DFT results

Q: What does HSE give for BaCa3Sn8 (R32)?
A: The theoretical band gap Eg is 0.00 eV.